DFT results

[LDA+SOC] MgPt2 (space group Fd-3m): electronic DOS in a window of about ±0.2 eV centered on the Fermi energy = 0.679 states/eV per atom
[DFT-r2SCAN] NaMnSb2 (space group P4/nmm): electronic DOS in a window of about ±0.2 eV centered on the Fermi energy = 0.509 states/eV per atom, maximum spin magnetic moment on a single atom = 4.147 Bohr magnetons